Calculated properties

compound	symmetry	system	theory	remark	result
ZrWO5	Pm	+2% biaxial strain in the (001) plane, other dimensions held	GLLB-SC	doubtful	average electron effective mass 0.85 m0
molybdenum mononitride	P6_3/mmc	+1.6% biaxial strain in the (10-10) plane	PET-OMat-S (machine-learned potential)	-	E(ε) − E(0) 11.30 meV per atom; avg. in-plane stress (+ = tension) 10.75 GPa
Pb2SnSeTe2	Imm2	+0.8% biaxial strain in the (010) plane	r²SCAN	-	E(ε) − E(0) 0.994 meV per atom; avg. in-plane stress (+ = tension) 0.632 GPa
YBi	Fm-3m	on the lattice of YSb	PBE	-	bulk modulus K 71 GPa
AsAl2BN4	Pm	-	PBE	-	average electron effective mass 0.94 m0
PbZnO2	Pmma	-	rev-vdW-DF2	-	average volume per atom 18 Å³/atom
TaRuO4	Pmmm	-	PBEsol	-	enthalpy of formation -2.0 eV atom⁻¹
K2CoI4	P2_1/m	-0.8% biaxial strain in the (001) plane	SevenNet-l3i5 (machine-learned potential)	-	average volume per atom 43 Å³/atom
WMoTe4	Cc	-	rev-vdW-DF2	doubtful	average electron effective mass 0.49 m0
MgPb4S3Se2	Cm	-	PET-OMAD-S (machine-learned potential)	-	Voigt–Reuss–Hill shear modulus 26.30 GPa; E_VRH 66.81 GPa; ν_VRH 0.270; polycrystalline P-wave velocity 3.383 km/s; shear sound speed (polycrystalline) 1.898 km/s; Debye temperature from elastic constants 214.5 K
Bi4Te3Se3	-	sheet, +2.25% biaxial strain in its plane	PBE	-	conduction band minimum below the vacuum level 5.1 eV
Hf2TaC3	P-3m1	-	WC	-	D(E) averaged from about 0.2 eV below to about 0.2 eV above EF 0.234 states/eV per atom
InGaAl2O6	Cm	-	r2SCAN+rVV10	-	average electron effective mass 0.30 m0
SiGe	Imm2	-0.8% uniaxial strain along [100]	PBEsol	-	a-axis lattice constant 3.891 Å; b-axis length 3.925 Å; c 27.71 Å; mass per unit volume 3.953 g cm⁻³; average nearest-neighbor distance 2.386 Å; minimum distance from Ge to its nearest neighbors 2.391 Å
NbMoN2	Pmm2	-3.6% biaxial strain in the (001) plane	PET-OMat-S (machine-learned potential)	-	E(ε) − E(0) 64.72 meV per atom; avg. in-plane stress (+ = tension) -28.80 GPa
FeB-type titanium monosilicide	Pnma	+3% uniaxial strain along [001]	PET-OMat-S (machine-learned potential)	-	E(ε) − E(0) 10.33 meV per atom; uniaxial normal stress (compression negative) 7.184 GPa
NbFeCoSi	F-43m	-	PBE	-	net spin moment 0.5 μ_B/atom
LaCo2P2	I4/mmm	on the lattice of LaCo2B2	PBE	-	D(E) averaged from about 0.2 eV below to about 0.2 eV above EF 0.784 states/eV per atom
TaSbO5	Pmc2_1	-	PET-OMat-S (machine-learned potential)	-	lowest Γ-point phonon frequency excluding acoustic modes (imaginary reported as negative) 22.60 1/cm
SrCu2O2	I4_1/amd	-1.6% biaxial strain in the (001) plane	PBE	-	lowest Γ-point phonon frequency excluding acoustic modes (imaginary reported as negative) 55.81 1/cm; average high-frequency dielectric constant 5.952; mean long-wavelength refractive index 2.440
In2NAs	P3m1	-	PBEsol	-	average volume per atom 21 Å³/atom
CoPd3Ge2Si2	Pm	-	PBEsol	doubtful: it includes the strain energy of another functional's geometry	enthalpy of formation -0.5 eV atom⁻¹
Sc2TaNbO8	P2	+2.4% uniaxial strain along [100], other dimensions held	LDA	-	average electron effective mass 1.91 m0
NbCoSn	F-43m	-0.75% biaxial strain in the (001) plane	PET-OMat-S+D3(BJ) (machine-learned potential)	-	E(ε) − E(0) 2.070 meV per atom; avg. in-plane stress (+ = tension) -2.575 GPa